## Ca2 Se2 Te1 in I4/mmm, same cell size and shape as Ba₂TeSe₂
hybrid DFT (HSE06) results
absorption edge at α = 10 μm⁻¹: 2.898 eV
reflectance R at λ = 589 nm: 22.33 %
index of refraction n for 589 nm light: 2.792
Im(ñ) at 589 nm: 0.029
index of refraction n for 193 nm light: 1.662
Im(ñ) at 193 nm: 1.526

## Y2Ga4AlBN8 in Amm2
r²SCAN50 results
absorption edge at α = 10 μm⁻¹: 5.821 eV
reflectance R at λ = 589 nm: 13.37 %
index of refraction n for 589 nm light: 2.153
Im(ñ) at 589 nm: 0.000
index of refraction n for 193 nm light: 2.690
Im(ñ) at 193 nm: 0.248

## Pb3 S5 Zn2 in I4̄m2
hybrid DFT (HSE06) results
absorption edge at α = 10 μm⁻¹: 2.531 eV
reflectance R at λ = 589 nm: 27.45 %
index of refraction n for 589 nm light: 3.192
Im(ñ) at 589 nm: 0.160
index of refraction n for 193 nm light: 1.677
Im(ñ) at 193 nm: 2.183

## C1 Hg1 N2 in P2₁/c, biaxially strained by -1.5% in the (001) plane
LAK results
absorption edge at α = 10 μm⁻¹: 3.376 eV
reflectance R at λ = 589 nm: 15.89 %
index of refraction n for 589 nm light: 2.326
Im(ñ) at 589 nm: 0.000
index of refraction n for 193 nm light: 2.186
Im(ñ) at 193 nm: 1.134

## Bi1 Cs1 Sr1 in P4/nmm, external pressure of 2 GPa
DFT (PBEsol) results
absorption edge at α = 10 μm⁻¹: 1.775 eV
reflectance R at λ = 589 nm: 36.17 %
index of refraction n for 589 nm light: 3.809
Im(ñ) at 589 nm: 0.863
index of refraction n for 193 nm light: 0.878
Im(ñ) at 193 nm: 1.140

## O6 Ta2 Zn1 in P4₂/mnm
TASK results
absorption edge at α = 10 μm⁻¹: 4.569 eV
reflectance R at λ = 589 nm: 13.78 %
index of refraction n for 589 nm light: 2.180
Im(ñ) at 589 nm: 0.000
index of refraction n for 193 nm light: 2.260
Im(ñ) at 193 nm: 1.540

## At1 O4 Y3 in P4/mmm
DFT (PBEsol) results
absorption edge at α = 10 μm⁻¹: 3.368 eV
reflectance R at λ = 589 nm: 19.35 %
index of refraction n for 589 nm light: 2.571
Im(ñ) at 589 nm: 0.009
index of refraction n for 193 nm light: 2.309
Im(ñ) at 193 nm: 1.689

## Be1 Hg3 S4 in P4̄3m, external pressure of 2 GPa
DFT (PBEsol) results
absorption edge at α = 10 μm⁻¹: 2.116 eV
reflectance R at λ = 589 nm: 30.11 %
index of refraction n for 589 nm light: 3.363
Im(ñ) at 589 nm: 0.460
index of refraction n for 193 nm light: 2.164
Im(ñ) at 193 nm: 1.603

## Pb4 S1 Se2 Te1 in Fmmm
MN12-SX results
absorption edge at α = 10 μm⁻¹: 2.037 eV
reflectance R at λ = 589 nm: 46.88 %
index of refraction n for 589 nm light: 5.274
index of refraction n for 193 nm light: 0.746
Im(ñ) at 193 nm: 1.678

## Au3 K1 Li1 Na1 P2 in R3m
DFT (r2SCAN) results
absorption edge at α = 10 μm⁻¹: 1.159 eV
index of refraction n for 589 nm light: 2.379
index of refraction n for 193 nm light: 1.307
Im(ñ) at 193 nm: 1.388

## Mg2Hg2Se3S in Pm
Hartree-Fock results
absorption edge at α = 10 μm⁻¹: 7.811 eV
reflectance R at λ = 589 nm: 9.182 %
index of refraction n for 589 nm light: 1.869
Im(ñ) at 589 nm: 0.000
index of refraction n for 193 nm light: 2.126
Im(ñ) at 193 nm: 0.000

## CaSnO3 in P4/mbm
hybrid DFT (HSE06) results
absorption edge at α = 10 μm⁻¹: 5.115 eV
reflectance R at λ = 589 nm: 9.718 %
index of refraction n for 589 nm light: 1.906
Im(ñ) at 589 nm: 0.000
index of refraction n for 193 nm light: 2.212
Im(ñ) at 193 nm: 0.336

## HfZrSnS3Se3 in Cm, on the lattice of HfZrTiS3Se3
HSE06+D3(BJ) results
absorption edge at α = 10 μm⁻¹: 2.049 eV
reflectance R at λ = 589 nm: 36.69 %
index of refraction n for 589 nm light: 3.973
index of refraction n for 193 nm light: 2.733
Im(ñ) at 193 nm: 2.178

## Bi1 Br1 Po1 in P3m1, +3% [112̄0] uniaxial strain
PBE0 results
absorption edge at α = 10 μm⁻¹: 2.459 eV
reflectance R at λ = 589 nm: 34.34 %
index of refraction n for 589 nm light: 3.826
Im(ñ) at 589 nm: 0.135
index of refraction n for 193 nm light: 0.537
Im(ñ) at 193 nm: 1.949

## LaIn2BiSe4 in P2/m, -1.2% biaxial strain in the (010) plane
DFT (r2SCAN) results
absorption edge at α = 10 μm⁻¹: 1.486 eV
reflectance R at λ = 589 nm: 44.26 %
index of refraction n for 589 nm light: 4.207
Im(ñ) at 589 nm: 1.754
index of refraction n for 193 nm light: 0.937
Im(ñ) at 193 nm: 1.898

## Cu2 O3 S1 in P2₁/c
mBJ results
absorption edge at α = 10 μm⁻¹: 2.729 eV
reflectance R at λ = 589 nm: 15.99 %
index of refraction n for 589 nm light: 2.332
Im(ñ) at 589 nm: 0.016
index of refraction n for 193 nm light: 1.523
Im(ñ) at 193 nm: 0.377

## Pb3Be3S2Se4 in Cm, +1.5% uniaxial strain along [010], other dimensions held
hybrid DFT (HSE06) results
absorption edge at α = 10 μm⁻¹: 2.558 eV
index of refraction n for 193 nm light: 1.952
Im(ñ) at 193 nm: 2.051

## Ag1 F4 Y1 in P4/mmm
hybrid DFT (HSE06) results
absorption edge at α = 10 μm⁻¹: 7.705 eV
reflectance R at λ = 589 nm: 4.098 %
index of refraction n for 589 nm light: 1.508
Im(ñ) at 589 nm: 0.000
index of refraction n for 193 nm light: 1.651
Im(ñ) at 193 nm: 0.024

## Al2 As3 In4 Sb3 in P4̄m2, biaxially strained by -1.2% in the (001) plane
M08-HX results
absorption edge at α = 10 μm⁻¹: 3.655 eV
reflectance R at λ = 589 nm: 22.61 %
index of refraction n for 589 nm light: 2.813
index of refraction n for 193 nm light: 4.008
Im(ñ) at 193 nm: 2.567

## Ag2 Bi2 O4 Se2 Zr1 in I4/mmm, biaxially strained by -1.5% in the (001) plane
DFT (r2SCAN) results
absorption edge at α = 10 μm⁻¹: 1.738 eV
reflectance R at λ = 589 nm: 31.68 %
index of refraction n for 589 nm light: 3.332
index of refraction n for 193 nm light: 1.859
Im(ñ) at 193 nm: 1.738

## Al1 In4 P4 Sb1 in Imm2, external pressure of 4 GPa
DFT (PBEsol) results
absorption edge at α = 10 μm⁻¹: 2.103 eV
reflectance R at λ = 589 nm: 36.19 %
index of refraction n for 589 nm light: 3.960
Im(ñ) at 193 nm: 2.467

## GaSbO4 in P2/c
DFT (PBEsol) results
absorption edge at α = 10 μm⁻¹: 3.584 eV
reflectance R at λ = 589 nm: 15.81 %
index of refraction n for 589 nm light: 2.312
Im(ñ) at 589 nm: 0.128
index of refraction n for 193 nm light: 2.300
Im(ñ) at 193 nm: 0.537

## zinc-blende MgTe, uniaxial strain ∥ [111]: -4.5%, transverse dimensions constant
DFT-LDA results
absorption edge at α = 10 μm⁻¹: 3.549 eV
reflectance R at λ = 589 nm: 21.86 %
index of refraction n for 589 nm light: 2.756
Im(ñ) at 589 nm: 0.000
index of refraction n for 193 nm light: 1.538
Im(ñ) at 193 nm: 2.577

## MgLu2HfO6 in R3
DD-r²SCANH results
absorption edge at α = 10 μm⁻¹: 7.874 eV
reflectance R at λ = 589 nm: 9.928 %
index of refraction n for 589 nm light: 1.920
Im(ñ) at 589 nm: 0.000
index of refraction n for 193 nm light: 2.213
Im(ñ) at 193 nm: 0.000